First-principles data

formula; case; method; remark; thermodynamic transition level ε(0/-1) relative to the Ge valence band maximum [eV]
O dangling bond (backed by one Ge) near the interface of GeO2 on Ge(110); 1.6 angstroms inside the GeO2 (amorphous) from interface 1; HSE; "one site in one model; the defect moves or rebonds away from this site; a nearby site is lower; a lower state of another sort isn't counted; its rebonding leaves an atom further out short of a bond; this method missed its lab check"; 0.54